Computed values

1. CdAlSbTe (space group R3m): HSE06 calculated energy gap 1.70 eV
2. Al2TeSe2 (space group I41md): r2SCAN formation energy -0.88 eV/atom